| crystal | case | method | remark | result |
|---|---|---|---|---|
| bare ruthenium(0001) | reaction RuCp2 → C10H9Ru* + H* (by C-H scission; RuCp2 = bis(cyclopentadienyl)ruthenium) at a full inhibitor layer of acetylacetone (enol) (bound by Hacac → C5H7O2* + ½ H2; 2.5 per nm²), less one molecule per cell,, in-plane cell area 1.57 nm², pressure of the gas 10 Pa | transition-state theory on r²SCAN+rVV10 | not checked against measurements; assumes that the H is carried off; with estimated vibrations | log₁₀ of the net reaction rate per surface site (s⁻¹) at 150 °C, side reactions ignored 4.2; log₁₀ of the net reaction rate per surface site (s⁻¹) at 250 °C, side reactions ignored 4.2; log₁₀ of the net reaction rate per surface site (s⁻¹) at 350 °C, side reactions ignored 4.1 |
| a-SiO2 (4.1 OH/nm²) | reaction [C2H3O2]* + Ta(NMe2)5 → NMe2* + [C2H3O2]Ta(NMe2)4 (Ta(NMe2)5 = pentakis(dimethylamido)tantalum) at a full inhibitor layer of acetic acid (bound by AcOH + OH* → C2H3O2* + H2O; 3.4 per nm²), in-plane cell area 1.45 nm², pressure of the gas 10 Pa | transition-state theory on r²SCAN+rVV10 | not checked against measurements; from a constrained structure, not a true saddle; one patch of a glass that a learned potential made; the slab has a lower form; with estimated vibrations | log₁₀ of the net reaction rate per surface site (s⁻¹) at 150 °C, side reactions ignored -22.7; log₁₀ of the net reaction rate per surface site (s⁻¹) at 250 °C, side reactions ignored -19.3; log₁₀ of the net reaction rate per surface site (s⁻¹) at 350 °C, side reactions ignored -17.0 |
| bare Co(0001) | reaction Ru(tmm)(CO)3 → C7H5O3Ru* + H* (by C-H scission; Ru(tmm)(CO)3 = tricarbonyl(trimethylenemethane)ruthenium) at a full inhibitor layer of acetylacetone (enol) (bound by Hacac → C5H7O2* + ½ H2; 2.7 per nm²), 1.47 nm² cell, gas at 10 Pa | transition-state theory on optB88-vdW//r²SCAN+rVV10 | not checked against measurements; an unconfirmed saddle; assumes that the H is carried off; the inhibitors move aside, over an unknown barrier; the top may be a constrained point on the way into the layer; with estimated vibrations | log₁₀ of the net reaction rate per surface site (s⁻¹) at 150 °C, side reactions ignored -16.8; log₁₀ of the net reaction rate per surface site (s⁻¹) at 250 °C, side reactions ignored -13.8; log₁₀ of the net reaction rate per surface site (s⁻¹) at 350 °C, side reactions ignored -11.8 |
| amorphous Si3N4 with 4.3 NH2 and 4.3 NH per nm² | reaction [C4H7O2]* + MoCl5 → Cl* + [C4H7O2]MoCl4 at a full inhibitor layer of butanoic acid (bound by nPrCOOH + NH2* → C4H7O2* + NH3; 4.3 per nm²), less one molecule per cell,, 1.16 nm² cell, gas at 10 Pa | transition-state theory on optB88-vdW//r²SCAN+rVV10 | not checked against measurements; an unconfirmed saddle; its edge-sharing tetrahedra may be unusually reactive; one patch of a glass that a learned potential made; the separated products may be too high; the slab has a lower form; with estimated vibrations | log₁₀ of the net reaction rate per surface site (s⁻¹) at 250 °C, side reactions ignored -12.4; log₁₀ of the net reaction rate per surface site (s⁻¹) at 400 °C, side reactions ignored -10.1; log₁₀ of the net reaction rate per surface site (s⁻¹) at 550 °C, side reactions ignored -8.6 |
| a-HfO2 (6.7 OH/nm²) | reaction C3H9OSi* + H2O → C3H10OSi + OH* at a full inhibitor layer of (dimethylamino)trimethylsilane (bound by SiMe3(NMe2) + H* → SiC3H9* + C2H7N; 2.5 per nm²), in-plane cell area 1.19 nm², pressure of the gas 10 Pa | transition-state theory on optB88-vdW//r²SCAN+rVV10 | r2SCAN+rVV10 missed its lab check on layers' densities and losses; one patch of a glass that a learned potential made | log₁₀ of the net reaction rate per surface site (s⁻¹) at 150 °C, side reactions ignored -0.8; log₁₀ of the net reaction rate per surface site (s⁻¹) at 250 °C, side reactions ignored -0.5; log₁₀ of the net reaction rate per surface site (s⁻¹) at 350 °C, side reactions ignored -0.3; log₁₀ of the net reaction rate per surface site (s⁻¹) at 450 °C, side reactions ignored -0.2 |
| a-TiO2 (4.1 OH/nm²) | reaction [C6H5N]H* + Ru(EtCp)2 → [C6H5N]Ru(EtCp)* + EtCpH (Ru(EtCp)2 = bis(ethylcyclopentadienyl)ruthenium) at a full inhibitor layer of aniline (bound by aniline + OH* → C6H6N* + H2O; 2.7 per nm²), less one molecule per cell,, in-plane cell area 1.46 nm², pressure of the gas 10 Pa | transition-state theory on r²SCAN+rVV10 | not checked against measurements; an unconfirmed saddle; one patch of a glass that a learned potential made; the separated products may be too high; with estimated vibrations | log₁₀ of the net reaction rate per surface site (s⁻¹) at 150 °C, side reactions ignored -15.2; log₁₀ of the net reaction rate per surface site (s⁻¹) at 250 °C, side reactions ignored -12.4; log₁₀ of the net reaction rate per surface site (s⁻¹) at 350 °C, side reactions ignored -10.4 |
| W native oxide, modeled as a-WO3 with 4.1 OH/nm² | reaction O-[C3H9Si]* + Ru(EtCp)2 → O-Ru(EtCp)* + [C3H9Si]EtCp (Ru(EtCp)2 = bis(ethylcyclopentadienyl)ruthenium) at a full inhibitor layer of (dimethylamino)trimethylsilane (bound by SiMe3(NMe2) + H* → SiC3H9* + C2H7N; 2.7 per nm²), in-plane cell area 1.46 nm², pressure of the gas 10 Pa | transition-state theory on r²SCAN+rVV10 | not checked against measurements; from a constrained structure, not a true saddle; one patch of a glass that a learned potential made; the final products' energy is unknown; with estimated vibrations | log₁₀ of the net reaction rate per surface site (s⁻¹) at 150 °C, side reactions ignored -54.4; log₁₀ of the net reaction rate per surface site (s⁻¹) at 250 °C, side reactions ignored -44.2; log₁₀ of the net reaction rate per surface site (s⁻¹) at 350 °C, side reactions ignored -37.3 |
| a-Ta2O5 (4.7 OH/nm²) | reaction O-H* + Hf(NMe2)4 → O-Hf(NMe2)3* + HNMe2 (Hf(NMe2)4 = tetrakis(dimethylamido)hafnium), in-plane cell area 1.27 nm², pressure of the gas 10 Pa | transition-state theory on rev-vdW-DF2//r²SCAN+rVV10 | this method missed its lab check on sticking probabilities; an upper limit; no saddle was found; one patch of a glass that a learned potential made; the slab has a lower form; with estimated vibrations | log₁₀ of the net reaction rate per surface site (s⁻¹) at 150 °C, side reactions ignored 4.1; log₁₀ of the net reaction rate per surface site (s⁻¹) at 250 °C, side reactions ignored 4.1; log₁₀ of the net reaction rate per surface site (s⁻¹) at 350 °C, side reactions ignored 4.0; log₁₀ of the net reaction rate per surface site (s⁻¹) at 450 °C, side reactions ignored 4.0 |
| wurtzite CoO(0001) with 5.7 bridging OH per nm² (a model of native cobalt oxide) | reaction [C2H3O2]* + Hf(NMe2)4 → NMe2* + [C2H3O2]Hf(NMe2)3* (Hf(NMe2)4 = tetrakis(dimethylamido)hafnium) at a full inhibitor layer of acetic acid (bound by AcOH + OH* → C2H3O2* + H2O; 5.7 per nm²), less one molecule per cell,, in-plane cell area 1.40 nm², pressure of the gas 10 Pa | transition-state theory on optB88-vdW//r²SCAN+rVV10 | not checked against measurements; from a constrained structure, not a true saddle; other bonds change too; the product can fall back, so it assumes a further step that takes 1 s; the top may be a constrained point on the way into the layer; this method nearly closes the oxide's gap; with estimated vibrations | log₁₀ of the net reaction rate per surface site (s⁻¹) at 150 °C, side reactions ignored -24.7; log₁₀ of the net reaction rate per surface site (s⁻¹) at 250 °C, side reactions ignored -21.4; log₁₀ of the net reaction rate per surface site (s⁻¹) at 350 °C, side reactions ignored -19.2 |
| bare tungsten(110) | reaction [C5H4N]* + HfCp2Me2 → Me* + [C5H4N]Hf(C5H5)2Me* (HfCp2Me2 = bis(cyclopentadienyl)dimethylhafnium) at a full inhibitor layer of pyridine (bound by pyridine → C5H4N* + ½ H2; 4.7 per nm²), less one molecule per cell,, in-plane cell area 1.48 nm², pressure of the gas 10 Pa | transition-state theory on optB88-vdW//r²SCAN+rVV10 | not checked against measurements; from a constrained structure, not a true saddle; the product can fall back, so it assumes a further step that takes 1 s; with estimated vibrations | log₁₀ of the net reaction rate per surface site (s⁻¹) at 150 °C, side reactions ignored -16.8; log₁₀ of the net reaction rate per surface site (s⁻¹) at 250 °C, side reactions ignored -16.6; log₁₀ of the net reaction rate per surface site (s⁻¹) at 350 °C, side reactions ignored -16.6 |
| bare molybdenum(110) | reaction Zr(NMe2)4 → Zr(NMe2)3* + NMe2* (Zr(NMe2)4 = tetrakis(dimethylamido)zirconium), in-plane cell area 1.12 nm², pressure of the gas 10 Pa | transition-state theory on optB88-vdW//r²SCAN+rVV10 | r2SCAN+rVV10 missed its lab check on sticking probabilities; a higher saddle may lie on the way; crowded by its periodic images; the product can fall back, so it assumes a further step that takes 1 s | log₁₀ of the net reaction rate per surface site (s⁻¹) at 150 °C, side reactions ignored 2.7; log₁₀ of the net reaction rate per surface site (s⁻¹) at 250 °C, side reactions ignored 2.3; log₁₀ of the net reaction rate per surface site (s⁻¹) at 350 °C, side reactions ignored 2.1; log₁₀ of the net reaction rate per surface site (s⁻¹) at 450 °C, side reactions ignored 2.0 |
| hydroxylated monoclinic ZrO2(-111), with 4.5 bridging OH per nm² | reaction [C2H3O2]* + Hf(NMe2)4 → NMe2* + [C2H3O2]Hf(NMe2)3* (Hf(NMe2)4 = tetrakis(dimethylamido)hafnium) at a full inhibitor layer of acetic acid (bound by AcOH + OH* → C2H3O2* + H2O; 4.5 per nm²), less one molecule per cell,, 1.33 nm² cell, gas at 10 Pa | transition-state theory on r²SCAN+rVV10 | not checked against measurements; an unconfirmed saddle; in the adsorbed product the ligand only bridges to the surface; the product can fall back, so it assumes a further step that takes 1 s; with estimated vibrations | log₁₀ of the net reaction rate per surface site (s⁻¹) at 150 °C, side reactions ignored -14.3; log₁₀ of the net reaction rate per surface site (s⁻¹) at 250 °C, side reactions ignored -15.6; log₁₀ of the net reaction rate per surface site (s⁻¹) at 350 °C, side reactions ignored -16.5 |
| a-Al2O3 (7.2 OH/nm²) | reaction O-H* + SiHCl3 → O-SiCl3* + H2, in-plane cell area 1.11 nm², pressure of the gas 10 Pa | transition-state theory on HSE06-D3(BJ)//r²SCAN+rVV10 | r2SCAN+rVV10 missed its lab check on sticking probabilities; a higher saddle may lie on the way; includes a surface proton's move; one patch of a glass that a learned potential made; other bonds change too; the slab has a lower form; with estimated vibrations | log₁₀ of the net reaction rate per surface site (s⁻¹) at 150 °C, side reactions ignored 4.0; log₁₀ of the net reaction rate per surface site (s⁻¹) at 250 °C, side reactions ignored 3.4; log₁₀ of the net reaction rate per surface site (s⁻¹) at 350 °C, side reactions ignored 2.8; log₁₀ of the net reaction rate per surface site (s⁻¹) at 450 °C, side reactions ignored 2.4 |
| H-capped silicon (100)-(2×1) surface, one H on each atom of the dimers | reaction Si-H* + BuSH → Si-SBu* + H2 (BuSH = butanethiol), in-plane cell area 1.18 nm², pressure of the gas 10 Pa | transition-state theory on r²SCAN+rVV10 | this method missed its lab check on sticking probabilities; with estimated vibrations | log₁₀ of the net reaction rate per surface site (s⁻¹) at 150 °C, side reactions ignored -15.4; log₁₀ of the net reaction rate per surface site (s⁻¹) at 250 °C, side reactions ignored -12.5; log₁₀ of the net reaction rate per surface site (s⁻¹) at 350 °C, side reactions ignored -10.6; log₁₀ of the net reaction rate per surface site (s⁻¹) at 450 °C, side reactions ignored -9.2 |
| bare copper(111) | reaction [C4H9S]* + Hf(NEtMe)4 → NEtMe* + [C4H9S]Hf(NEtMe)3* (Hf(NEtMe)4 = tetrakis(ethylmethylamido)hafnium) at a full inhibitor layer of butanethiol (bound by BuSH → C4H9S* + ½ H2; 6.1 per nm²), in-plane cell area 1.48 nm², pressure of the gas 10 Pa | transition-state theory on rev-vdW-DF2//r²SCAN+rVV10 | not checked against measurements; a higher saddle may lie on the way; a product has no bond to the surface, and might desorb; a surface atom is drawn up, over an unknown barrier; an inhibitor lifts off the surface, over an unknown barrier; from a constrained structure, not a true saddle; the product can fall back, so it assumes a further step that takes 1 s; the separated products may be too high; with estimated vibrations | log₁₀ of the net reaction rate per surface site (s⁻¹) at 150 °C, side reactions ignored -35.5; log₁₀ of the net reaction rate per surface site (s⁻¹) at 250 °C, side reactions ignored -31.9; log₁₀ of the net reaction rate per surface site (s⁻¹) at 350 °C, side reactions ignored -29.4 |
| bare TiN(100) | reaction RuO4 → RuO3* + O* at a full inhibitor layer of acetylacetone (enol) (bound by Hacac → C5H7O2* + ½ H2; 3.4 per nm²), 1.78 nm² cell, gas at 10 Pa | transition-state theory on r²SCAN+rVV10 | not checked against measurements; each molecule is taken to wait as the bound ion; from a constrained structure, not a true saddle; its electronic state is in doubt; the adsorbed precursor is ionized, so this holds only at about one per cell; the rate leaves out the wait in a deeper state, so may be far too fast; the top may be a constrained point on the way into the layer; with estimated vibrations | log₁₀ of the net reaction rate per surface site (s⁻¹) at 150 °C, side reactions ignored 2.4; log₁₀ of the net reaction rate per surface site (s⁻¹) at 250 °C, side reactions ignored 4.0; log₁₀ of the net reaction rate per surface site (s⁻¹) at 350 °C, side reactions ignored 4.2 |
| bare C54-TiSi2(001) | reaction Hf(NMe2)4 → C8H23HfN4* + H* (by C-H scission; Hf(NMe2)4 = tetrakis(dimethylamido)hafnium) at a full inhibitor layer of butanethiol (bound by BuSH → C4H9S* + H*; 5.1 per nm²), 1.57 nm² cell, gas at 10 Pa | transition-state theory on rev-vdW-DF2//r²SCAN+rVV10 | not checked against measurements; a higher saddle may lie on the way; a product has no bond to the surface, and might desorb; an unconfirmed saddle; the slab has a lower form; with estimated vibrations | log₁₀ of the net reaction rate per surface site (s⁻¹) at 150 °C, side reactions ignored -42.4; log₁₀ of the net reaction rate per surface site (s⁻¹) at 250 °C, side reactions ignored -35.7; log₁₀ of the net reaction rate per surface site (s⁻¹) at 350 °C, side reactions ignored -31.1 |